Computed values

* corundum-type gallium sesquioxide, point defect Mo_Ga, q = +3, defect density 1×10²⁰ cm⁻³, without phonon-carrier scattering, orientational average: HSE06 (partly with r2SCAN force constants) + T-matrix and Boltzmann transport (remark: the same calculation in r2SCAN missed its lab check on dopants that give free carriers; the change in the bonds probably reaches beyond the atoms calculated) κ_lat at 300 K with the defects modeled as pure mass disorder 14.5 W/mK